DFT results

Compound; Space group; Theory; Debye temperature derived from elastic moduli [K]; experiment
monoclinic InSc3Al2N6; #8; PET-OMat-S+D3(BJ) (machine-learned potential); 507.1; -
tetragonal YScP2O8; #119; SevenNet-0 (machine-learned potential); 582.0; -
trigonal Zn3SeTe2; #156; PBEsol+D3; 218.4; -
NaAgCo2O4; C2/m; PBEsol; 405.5; -
orthorhombic ordered YRe2Si0.5Ge0.5C; #38; MACE-MPA-0 (machine-learned potential); 299.7; -
monoclinic ordered In0.5Ga0.5P; #8; PBE; 347.3; -
In6SbAs4P; Cm; GFN1-xTB (tight binding); 176.5; -
orthorhombic AgCrTiS4; #74; MACE-MPA-0 (machine-learned potential); 314.1; -
orthorhombic TiWO5; #31; PBEsol; 437.1; -
Hf4CN3; Pm-3m; PET-OMAD-S (machine-learned potential); 512.4; -
Ta2NbVO8; C222; SevenNet-0 (machine-learned potential); 300.2; -
cubic AgPd3; #221; PBEsol; 296.0; -
monoclinic ordered GeTe0.5Se0.5; #6; PBEsol; 255.0; -
monoclinic ordered In0.4Ga0.6As; #8; PBEsol; 286.7; -
Mo2WO9; Cmmm; PET-OMAD-S (machine-learned potential); 626.9; -
hexagonal HfWN2; #187; PBEsol; 559.5; -
monoclinic K4AgAuSb2; #12; PET-MAD-S 1.6 (machine-learned potential); 127.4; -
monoclinic InAl2AsSb2; #8; PET-OMat-S+D3(BJ) (machine-learned potential); 257.4; -
cubic ordered Sc0.75In0.25N; #221; r2SCAN; 748.8; -
Ca6Ge2SO; C2/m; LDA; 321.6; -
ScInAlGaO6; R3; MACE-MPA-0 (machine-learned potential); 582.0; -
3C-SiC; F-43m; rSCAN; 1199; Debye temperature = 1200 K (3C, 300 K)
orthorhombic ordered AlAs0.75Sb0.25; #25; PBEsol; 349.8; -
triclinic CaMgGe4O10; #1; MACE-MPA-0 (machine-learned potential); 569.2; -
Na4Br3Cl; Pm-3m; PBEsol; 232.7; -
monoclinic Ag3In2BiO6; #12; PBEsol; 254.8; -
cubic Na4HF3; #221; r2SCAN+D3(BJ); 514.8; -
orthorhombic WHf3O8; #21; MACE-MPA-0 (machine-learned potential); 321.3; -
orthorhombic ordered PbS0.8Se0.2; #71; PBE; 216.5; -
monoclinic ordered Sn1.5Si3.5C; #8; PET-OMat-S (machine-learned potential); 301.1; -
orthorhombic ZnAg3; #44; PET-MAD-S 1.6 (machine-learned potential); 236.1; -
ScInN2; C2/m; PBEsol; 606.7; -